The (010) face of rubidium hydrosulfide (P2_1/m) (15.1 Å thick) was studied in HSE, where its calculated energy gap equals 3.93 eV.

Pt3Rb2Se4 (Fmmm) was studied in r²SCAN, where its lattice parameter a equals 6.598 Å, its cell parameter along the b axis equals 11.36 Å and its c-axis length equals 13.39 Å.

Bi3Sb3O3AsS5 (Cm) (dopants on nearby sites) was studied in MACE-MPA-0+D3(BJ) (machine-learned potential) (remark: doubtful: the cells may differ in a second way, such as a distortion that only some of them made, so their differences needn't come from the stated change), where its pairwise interaction energy ΔE_int (positive = repulsive) equals -0.054 eV.

The (010) face of NiTaGe (Pnma) (5.6 Å thick) was studied in r2SCAN+rVV10, where its density of states N(E) averaged over approximately E_F ± 0.2 eV equals 0.676 states/eV per atom.

Al3Cu7 (C2/m) was studied in r²SCAN, where its density of states N(E) averaged over approximately E_F ± 0.2 eV equals 0.252 states/eV per atom.

AlAuS2 (C2/c) was studied in r²SCAN, where its effective mass of electrons equals 0.28 m_e.

Within PET-OMat-S (machine-learned potential), the (100) face of CuScSSe (C2/m) (6.2 Å thick) is found to have a surface energy γ of 0.28 J/m^2.

The neutral B vacancy (VB) in GaInNb4B2 (P-6m2) (32-atom simulation cell, with respect to the elemental phases) was studied in MS1 (remark: doubtful: it includes the strain energy of another functional's geometry), where its formation enthalpy equals 3.13 eV.

Al substituting for Zn (site 1 of 3) in Sr4Zn3Si (Pmm2) (1 in 12) was studied in GGA-PBEsol, where its density of states N(E) averaged over approximately E_F ± 0.4 eV equals 0.777 states/eV per atom.

Within r²SCAN, Sn2In3RhLa3 (P31m) is found to have a lattice parameter a of 7.767 Å and a c-axis length of 4.627 Å.

Within PET-OMat-S (machine-learned potential), Ga-site Si (SiGa) (next to 4 Sb) in Ga2In2PSb3 (Amm2) (1 out of 8) is found to have a ΔE_sub of 0.69 eV.

The (10-11) surface of ZrBr2 (R-3) (14.5 Å film) was studied in PET-MAD-S 1.6 (machine-learned potential), where its surface energy γ equals 0.07 J/m^2.